tetragonal Cu2HgSiS4 (I-42m, tetragonal)
functional: DFT (PBEsol)
median energy of the optical transitions: 4.117 eV

Co2As (I4/mmm)
functional: hybrid DFT (HSE06)
bulk modulus: 213 GPa